Relaxed structures from a DFT study of the aqueous cleavage of the Si-N bond of Si(NH2)3-N(SiH3)2 (a cluster model of silicon nitride) by NH2O⁻; 3 further explicit waters

They can include metastable forms and fragments. Learned potentials proposed many of the starting structures.

The reactants' complex (20 H, 5 N, 4 O and 3 Si atoms, charge -1, singlet), relaxed in B3LYP-D4 in a continuum of water:
32
pbc="F F F"
N -0.11 -2.057 -0.448
Si 0.698 -0.674 0.209
N 1.809 -0.217 -1.036
N -0.291 0.667 0.541
N 1.448 -1.079 1.741
Si 2.047 0.222 2.727
Si 1.592 -2.747 2.206
O -1.694 2.198 -1.57
N -2.747 1.268 -1.832
O -2.326 3.688 0.425
O -1.783 -1.173 -2.675
O 0.47 1.576 -2.902
H -0.854 -2.484 0.105
H 0.451 -2.795 -0.876
H 2.22 -0.973 -1.585
H 2.554 0.425 -0.765
H -0.744 1.205 -0.212
H -0.835 0.701 1.4
H 3.075 -0.299 3.663
H 2.666 1.268 1.875
H 0.981 0.866 3.539
H 0.27 -3.379 2.453
H 2.283 -3.549 1.164
H 2.38 -2.824 3.461
H -3.42 1.728 -2.458
H -3.265 1.134 -0.954
H -2.017 3.205 1.205
H -2.066 3.094 -0.372
H -1.199 -1.462 -1.937
H -2.142 -0.28 -2.381
H 0.929 0.938 -2.309
H -0.379 1.808 -2.403

The products' complex (20 H, 5 N, 4 O and 3 Si atoms, charge -1, singlet), relaxed in B3LYP-D4 in a continuum of water:
32
pbc="F F F"
N 0.65 2.157 0.972
Si -0.801 1.421 0.341
N -0.524 -0.011 1.986
N -2.321 1.743 1.145
N 1.517 -1.45 -0.081
Si 3.012 -0.606 -0.015
Si 1.182 -3.129 0.065
O -0.967 2.759 -0.821
N -1.916 2.59 -1.878
O -2.282 -1.863 -0.465
O 0.496 0.353 -2.987
O -0.705 0.164 -0.689
H 1.161 2.782 0.353
H 1.296 1.645 1.563
H -1.29 -0.688 2.016
H -0.463 0.414 2.914
H -2.816 1.012 1.649
H -2.991 2.356 0.688
H 4.127 -1.58 -0.14
H 3.215 0.141 1.258
H 3.107 0.386 -1.119
H 0.628 -3.715 -1.186
H 0.191 -3.406 1.141
H 2.443 -3.839 0.396
H -1.835 1.611 -2.178
H -2.849 2.657 -1.457
H -2.09 -2.264 0.395
H -1.66 -1.054 -0.523
H 0.689 -0.851 -0.32
H 0.037 0.31 -2.081
H 0.33 -0.555 1.839
H 1.429 0.509 -2.782

An intermediate (20 H, 5 N, 4 O and 3 Si atoms, charge -1, singlet), relaxed in B3LYP-D4 in a continuum of water:
32
pbc="F F F"
N -1.82 0.579 0.858
Si -0.328 -0.084 -0.017
N -0.96 0.44 -1.55
N 0.738 0.856 1.046
N -0.582 -1.824 0.375
Si -1.289 -2.29 1.872
Si -0.234 -2.995 -0.841
O 1.204 -0.573 -1.024
N 2.371 -0.971 -0.294
O -1.811 3.3 0.399
O 1.033 3.259 -0.189
O 2.161 1.654 -2.267
H -1.815 0.522 1.876
H -2.706 0.176 0.55
H -0.409 0.442 -2.4
H -1.724 1.106 -1.591
H 0.383 1.063 1.978
H 1.668 0.44 1.124
H -0.901 -3.691 2.195
H -2.779 -2.248 1.901
H -0.809 -1.432 2.987
H -0.673 -2.583 -2.197
H 1.191 -3.421 -0.933
H -0.992 -4.238 -0.513
H 2.427 -1.991 -0.382
H 3.161 -0.617 -0.842
H -1.845 2.303 0.566
H -0.874 3.459 0.173
H 0.964 2.375 0.314
H 1.618 3.815 0.345
H 1.853 2.346 -1.647
H 1.78 0.825 -1.875

An intermediate (20 H, 5 N, 4 O and 3 Si atoms, charge -1, singlet), relaxed in B3LYP-D4 in a continuum of water:
32
pbc="F F F"
N -0.916 0.189 0.904
Si 0.331 0.096 -0.627
N 1.488 -0.078 -2.358
N -0.86 -0.844 -1.484
N 0.249 1.858 -0.895
Si -0.999 2.481 -1.907
Si 1.446 2.822 -0.111
O -1.624 -2.238 2.042
N -0.793 -2.343 3.207
O -0.557 -3.411 -0.016
O 1.544 -0.88 2.834
O 1.561 -0.424 0.24
H -1.798 0.662 0.686
H -1.169 -0.754 1.325
H 1.75 -1.052 -2.536
H 1.068 0.283 -3.219
H -1.831 -0.857 -1.179
H -0.809 -0.993 -2.488
H -0.904 3.962 -1.969
H -2.353 2.126 -1.4
H -0.909 1.956 -3.297
H 1.429 2.647 1.366
H 2.824 2.504 -0.573
H 1.192 4.256 -0.404
H -1.357 -2.041 4.011
H -0.627 -3.342 3.379
H -0.951 -2.99 0.825
H -0.548 -2.653 -0.639
H -0.483 0.732 1.655
H 0.713 -1.413 3.001
H 2.361 0.434 -2.217
H 1.532 -0.695 1.843

An intermediate (20 H, 5 N, 4 O and 3 Si atoms, charge -1, singlet), relaxed in B3LYP-D4 in a continuum of water:
32
pbc="F F F"
N -1.384 -0.02 -0.465
Si 0.591 -0.045 0.062
N 0.756 -1.412 -1.012
N 0.028 0.018 1.688
N 0.816 1.547 -0.729
Si 0.828 2.929 0.304
Si 0.959 1.645 -2.444
O 2.24 -0.204 0.692
N 3.292 -0.162 -0.279
O -2.775 -2.195 0.763
O -0.542 -3.566 0.43
O -3.068 -0.357 2.545
H -1.838 0.821 -0.101
H -1.523 0.002 -1.477
H 0.161 -1.513 -1.831
H 1.72 -1.641 -1.255
H 0.675 -0.08 2.463
H -0.942 -0.071 1.979
H 1.211 4.128 -0.487
H 1.799 2.795 1.42
H -0.503 3.207 0.911
H 2.221 1.06 -2.968
H -0.154 0.927 -3.124
H 0.91 3.067 -2.871
H 4.121 -0.467 0.237
H 3.455 0.832 -0.48
H -1.921 -0.839 -0.094
H -3.586 -2.51 0.34
H -0.006 -2.886 -0.045
H -1.427 -3.1 0.561
H -3.114 -0.793 3.407
H -3 -1.119 1.861
